CaB$_{2}$C$_{2}$ (space group I4/mcm), p-type conduction by r2SCAN + spin-orbit coupling (remark: The undoped crystal's own electrons and holes change the coefficient by 10 μV/K or more up to 10¹⁸ per cm³ at 600 K and up to 10¹⁹ at 900 K, and the second set's often at heavier doping and lower temperature too. Those values hang on the gap, and on giving electrons and holes the same relaxation time. r2SCAN usually makes a gap too narrow. HSE06 gives these bands a gap of 0.98 eV) → absolute Seebeck coefficient S(T = 900 K) at doping level N = 1e+18 cm⁻³ 85 μV/K, absolute Seebeck coefficient S(T = 900 K) at doping level N = 1e+19 cm⁻³ 434 μV/K, absolute Seebeck coefficient S(T = 900 K) at doping level N = 1e+20 cm⁻³ 355 μV/K, absolute Seebeck coefficient S(T = 900 K) at doping level N = 1e+21 cm⁻³ 184 μV/K
CdZn$_{4}$O$_{5}$ (space group I-4m2), conduction electrons by HSE06 + spin-orbit coupling → absolute Seebeck coefficient S(T = 900 K) at doping level N = 1e+18 cm⁻³ -455 μV/K, absolute Seebeck coefficient S(T = 900 K) at doping level N = 1e+19 cm⁻³ -262 μV/K, absolute Seebeck coefficient S(T = 900 K) at doping level N = 1e+20 cm⁻³ -101 μV/K
ε-InSe (space group P-6m2), electrons by r2SCAN + spin-orbit coupling → absolute Seebeck coefficient S(T = 900 K) at doping level N = 1e+18 cm⁻³ -369 μV/K, absolute Seebeck coefficient S(T = 900 K) at doping level N = 1e+19 cm⁻³ -192 μV/K, absolute Seebeck coefficient S(T = 900 K) at doping level N = 1e+20 cm⁻³ -82 μV/K
CuRhS2 (space group R-3m), holes by HSE06 + spin-orbit coupling → absolute Seebeck coefficient S(T = 900 K) at doping level N = 1e+18 cm⁻³ 776 μV/K, absolute Seebeck coefficient S(T = 900 K) at doping level N = 1e+19 cm⁻³ 578 μV/K, absolute Seebeck coefficient S(T = 900 K) at doping level N = 1e+20 cm⁻³ 380 μV/K, absolute Seebeck coefficient S(T = 900 K) at doping level N = 1e+21 cm⁻³ 185 μV/K
Mg$_{2}$Cd$_{3}$Se$_{5}$ (space group I-4m2), conduction electrons by HSE06 + spin-orbit coupling → absolute Seebeck coefficient S(T = 900 K) at doping level N = 1e+18 cm⁻³ -405 μV/K, absolute Seebeck coefficient S(T = 900 K) at doping level N = 1e+19 cm⁻³ -216 μV/K, absolute Seebeck coefficient S(T = 900 K) at doping level N = 1e+20 cm⁻³ -72 μV/K
As2S5 (space group C2/c), holes by r2SCAN + spin-orbit coupling → absolute Seebeck coefficient S(T = 900 K) at doping level N = 1e+18 cm⁻³ 749 μV/K, absolute Seebeck coefficient S(T = 900 K) at doping level N = 1e+19 cm⁻³ 552 μV/K, absolute Seebeck coefficient S(T = 900 K) at doping level N = 1e+20 cm⁻³ 355 μV/K, absolute Seebeck coefficient S(T = 900 K) at doping level N = 1e+21 cm⁻³ 168 μV/K
BaSrMgTeO6 (space group F-43m), holes by r2SCAN + spin-orbit coupling → absolute Seebeck coefficient S(T = 900 K) at doping level N = 1e+18 cm⁻³ 841 μV/K, absolute Seebeck coefficient S(T = 900 K) at doping level N = 1e+19 cm⁻³ 643 μV/K, absolute Seebeck coefficient S(T = 900 K) at doping level N = 1e+20 cm⁻³ 445 μV/K, absolute Seebeck coefficient S(T = 900 K) at doping level N = 1e+21 cm⁻³ 247 μV/K
HoAs (space group Fm-3m), p-type conduction by HSE → absolute Seebeck coefficient S(T = 900 K) at doping level N = 1e+18 cm⁻³ -14 μV/K, absolute Seebeck coefficient S(T = 900 K) at doping level N = 1e+19 cm⁻³ -13 μV/K, absolute Seebeck coefficient S(T = 900 K) at doping level N = 1e+20 cm⁻³ -9 μV/K, absolute Seebeck coefficient S(T = 900 K) at doping level N = 1e+21 cm⁻³ 32 μV/K
cubic CaTiO3 (space group Pm-3m), holes by r2SCAN + spin-orbit coupling → absolute Seebeck coefficient S(T = 900 K) at doping level N = 1e+18 cm⁻³ 842 μV/K, absolute Seebeck coefficient S(T = 900 K) at doping level N = 1e+19 cm⁻³ 643 μV/K, absolute Seebeck coefficient S(T = 900 K) at doping level N = 1e+20 cm⁻³ 445 μV/K, absolute Seebeck coefficient S(T = 900 K) at doping level N = 1e+21 cm⁻³ 249 μV/K
K$_{2}$Zr(IO$_{3}$)$_{6}$ (space group R-3), p-type conduction by HSE06 + spin-orbit coupling → absolute Seebeck coefficient S(T = 900 K) at doping level N = 1e+18 cm⁻³ 760 μV/K, absolute Seebeck coefficient S(T = 900 K) at doping level N = 1e+19 cm⁻³ 561 μV/K, absolute Seebeck coefficient S(T = 900 K) at doping level N = 1e+20 cm⁻³ 363 μV/K, absolute Seebeck coefficient S(T = 900 K) at doping level N = 1e+21 cm⁻³ 164 μV/K
Ba$_{4}$In$_{6}$O$_{13}$ (space group Iba2), conduction electrons by r2SCAN + spin-orbit coupling (remark: The undoped crystal's own electrons and holes change the coefficient by 10 μV/K or more up to 10¹⁸ per cm³ at 900 K, and the second set's often at heavier doping and lower temperature too. Those values hang on the gap, and on giving electrons and holes the same relaxation time. r2SCAN usually makes a gap too narrow. HSE06 gives these bands a gap of 1.65 eV) → absolute Seebeck coefficient S(T = 900 K) at doping level N = 1e+18 cm⁻³ -456 μV/K, absolute Seebeck coefficient S(T = 900 K) at doping level N = 1e+19 cm⁻³ -284 μV/K, absolute Seebeck coefficient S(T = 900 K) at doping level N = 1e+20 cm⁻³ -117 μV/K
ScB$_{2}$C$_{2}$ (space group Pbam), p-type conduction by r2SCAN + spin-orbit coupling (remark: The undoped crystal's own electrons and holes change the coefficient by 10 μV/K or more up to 10²¹ per cm³ at 300 K, up to 10²¹ at 600 K and up to 10²¹ at 900 K, and the second set's often at heavier doping and lower temperature too. Those values, of which some even have their sign reversed, hang on the overlap, and on giving electrons and holes the same relaxation time. r2SCAN can close a real gap) → absolute Seebeck coefficient S(T = 900 K) at doping level N = 1e+18 cm⁻³ -7 μV/K, absolute Seebeck coefficient S(T = 900 K) at doping level N = 1e+19 cm⁻³ -7 μV/K, absolute Seebeck coefficient S(T = 900 K) at doping level N = 1e+20 cm⁻³ -7 μV/K, absolute Seebeck coefficient S(T = 900 K) at doping level N = 1e+21 cm⁻³ -9 μV/K
SrAu2F12 (space group P-4m2), electrons by r2SCAN + spin-orbit coupling → absolute Seebeck coefficient S(T = 900 K) at doping level N = 1e+18 cm⁻³ -772 μV/K, absolute Seebeck coefficient S(T = 900 K) at doping level N = 1e+19 cm⁻³ -574 μV/K, absolute Seebeck coefficient S(T = 900 K) at doping level N = 1e+20 cm⁻³ -376 μV/K, absolute Seebeck coefficient S(T = 900 K) at doping level N = 1e+21 cm⁻³ -185 μV/K
Na$_{2}$Ba$_{2}$B$_{10}$O$_{17}$(OH)$_{2}$ (space group C2), conduction electrons by HSE06 + spin-orbit coupling → absolute Seebeck coefficient S(T = 900 K) at doping level N = 1e+18 cm⁻³ -580 μV/K, absolute Seebeck coefficient S(T = 900 K) at doping level N = 1e+19 cm⁻³ -383 μV/K, absolute Seebeck coefficient S(T = 900 K) at doping level N = 1e+20 cm⁻³ -194 μV/K, absolute Seebeck coefficient S(T = 900 K) at doping level N = 1e+21 cm⁻³ -53 μV/K
Cu$_{2}$InAlSe$_{4}$ (space group I-42m), conduction electrons by r2SCAN + spin-orbit coupling (remark: The undoped crystal's own electrons and holes change the coefficient by 10 μV/K or more up to 10¹⁸ per cm³ at 600 K and up to 10¹⁹ at 900 K, and the second set's often at heavier doping and lower temperature too. Those values hang on the gap, and on giving electrons and holes the same relaxation time. r2SCAN usually makes a gap too narrow. HSE06 gives these bands a gap of 1.14 eV) → absolute Seebeck coefficient S(T = 900 K) at doping level N = 1e+18 cm⁻³ -179 μV/K, absolute Seebeck coefficient S(T = 900 K) at doping level N = 1e+19 cm⁻³ -181 μV/K, absolute Seebeck coefficient S(T = 900 K) at doping level N = 1e+20 cm⁻³ -104 μV/K
Cu2InGaS4 (space group I-42m), electrons by r2SCAN + spin-orbit coupling (remark: The undoped crystal's own electrons and holes change the coefficient by 10 μV/K or more up to 10¹⁸ per cm³ at 900 K, and the second set's often at heavier doping and lower temperature too. Those values hang on the gap, and on giving electrons and holes the same relaxation time. r2SCAN usually makes a gap too narrow. HSE06 gives these bands a gap of 1.42 eV) → absolute Seebeck coefficient S(T = 900 K) at doping level N = 1e+18 cm⁻³ -260 μV/K, absolute Seebeck coefficient S(T = 900 K) at doping level N = 1e+19 cm⁻³ -215 μV/K, absolute Seebeck coefficient S(T = 900 K) at doping level N = 1e+20 cm⁻³ -99 μV/K
BaAl$_{2}$Se$_{4}$ (space group Cccm), p-type conduction by HSE06 + spin-orbit coupling → absolute Seebeck coefficient S(T = 900 K) at doping level N = 1e+18 cm⁻³ 715 μV/K, absolute Seebeck coefficient S(T = 900 K) at doping level N = 1e+19 cm⁻³ 516 μV/K, absolute Seebeck coefficient S(T = 900 K) at doping level N = 1e+20 cm⁻³ 320 μV/K, absolute Seebeck coefficient S(T = 900 K) at doping level N = 1e+21 cm⁻³ 136 μV/K
Ba$_{2}$ScGaO$_{5}$ (space group Imma), conduction electrons by HSE06 + spin-orbit coupling → absolute Seebeck coefficient S(T = 900 K) at doping level N = 1e+18 cm⁻³ -573 μV/K, absolute Seebeck coefficient S(T = 900 K) at doping level N = 1e+19 cm⁻³ -376 μV/K, absolute Seebeck coefficient S(T = 900 K) at doping level N = 1e+20 cm⁻³ -189 μV/K, absolute Seebeck coefficient S(T = 900 K) at doping level N = 1e+21 cm⁻³ -56 μV/K
YbZn$_{2}$Sb$_{2}$ (space group P-3m1), conduction electrons by r2SCAN + spin-orbit coupling (remark: The undoped crystal's own electrons and holes change the coefficient by 10 μV/K or more up to 10²⁰ per cm³ at 300 K, up to 10²¹ at 600 K and up to 10²¹ at 900 K, and the second set's often at heavier doping and lower temperature too. Those values hang on the overlap, and on giving electrons and holes the same relaxation time. r2SCAN can close a real gap) → absolute Seebeck coefficient S(T = 900 K) at doping level N = 1e+18 cm⁻³ -70 μV/K, absolute Seebeck coefficient S(T = 900 K) at doping level N = 1e+19 cm⁻³ -70 μV/K, absolute Seebeck coefficient S(T = 900 K) at doping level N = 1e+20 cm⁻³ -70 μV/K, absolute Seebeck coefficient S(T = 900 K) at doping level N = 1e+21 cm⁻³ -62 μV/K
Ba2Pd(PO4)2 (space group C2/m), electrons by HSE06 + spin-orbit coupling → absolute Seebeck coefficient S(T = 900 K) at doping level N = 1e+18 cm⁻³ -765 μV/K, absolute Seebeck coefficient S(T = 900 K) at doping level N = 1e+19 cm⁻³ -567 μV/K, absolute Seebeck coefficient S(T = 900 K) at doping level N = 1e+20 cm⁻³ -367 μV/K, absolute Seebeck coefficient S(T = 900 K) at doping level N = 1e+21 cm⁻³ -160 μV/K
Zn$_{2}$GeS$_{4}$ (space group I-42m), p-type conduction by HSE06 + spin-orbit coupling → absolute Seebeck coefficient S(T = 900 K) at doping level N = 1e+18 cm⁻³ 806 μV/K, absolute Seebeck coefficient S(T = 900 K) at doping level N = 1e+19 cm⁻³ 608 μV/K, absolute Seebeck coefficient S(T = 900 K) at doping level N = 1e+20 cm⁻³ 410 μV/K, absolute Seebeck coefficient S(T = 900 K) at doping level N = 1e+21 cm⁻³ 218 μV/K
K$_{2}$SO$_{4}$ (space group Pnma), conduction electrons by r2SCAN + spin-orbit coupling → absolute Seebeck coefficient S(T = 900 K) at doping level N = 1e+18 cm⁻³ -552 μV/K, absolute Seebeck coefficient S(T = 900 K) at doping level N = 1e+19 cm⁻³ -355 μV/K, absolute Seebeck coefficient S(T = 900 K) at doping level N = 1e+20 cm⁻³ -171 μV/K
GeF$_{2}$ (space group P2$_{1}$2$_{1}$2$_{1}$), conduction electrons by r2SCAN + spin-orbit coupling → absolute Seebeck coefficient S(T = 900 K) at doping level N = 1e+18 cm⁻³ -730 μV/K, absolute Seebeck coefficient S(T = 900 K) at doping level N = 1e+19 cm⁻³ -532 μV/K, absolute Seebeck coefficient S(T = 900 K) at doping level N = 1e+20 cm⁻³ -337 μV/K, absolute Seebeck coefficient S(T = 900 K) at doping level N = 1e+21 cm⁻³ -164 μV/K
ZrPtSi (space group Pnma), electrons by HSE06 + spin-orbit coupling → absolute Seebeck coefficient S(T = 900 K) at doping level N = 1e+18 cm⁻³ -21 μV/K, absolute Seebeck coefficient S(T = 900 K) at doping level N = 1e+19 cm⁻³ -22 μV/K, absolute Seebeck coefficient S(T = 900 K) at doping level N = 1e+20 cm⁻³ -32 μV/K, absolute Seebeck coefficient S(T = 900 K) at doping level N = 1e+21 cm⁻³ -60 μV/K